Simulation summary

B3LYP-D4/C-PCM with 12 explicit outer waters gives the [Co(C₆H₄NO₂)(H₂O)₄]⁺ cation in water (octahedral, quartet, ligand bound by 1 carboxyl O and 1 ring N; ligand, in any protonation state: picolinate) a Co–O(ligand carboxyl) bond distance (mean) of 2.108 Å, an average Co–N(ring) bond length of 2.116 Å, an average Co–OH₂ bond length of 2.138 Å, a number of solute–H···OH₂ hydrogen bonds to the outer waters of 8 and a number of hydrogen bonds donated to the solute by outer-shell water molecules of 4.

B3LYP-D4/C-PCM with 12 explicit outer waters gives the aqueous species Co(C₃H₂O₄)(OH)(H₂O)₃⁻ (octahedral, quartet, ligand bound by 2 carboxyl O; ligand, in any protonation state: malonate) a Co–O(ligand carboxyl) bond distance (mean) of 2.141 Å, an average Co–OH bond length of 2.010 Å, an average Co–OH₂ bond length of 2.195 Å, a number of solute–H···OH₂ hydrogen bonds to the outer waters of 7 and a number of hydrogen bonds donated to the solute by outer-shell water molecules of 9.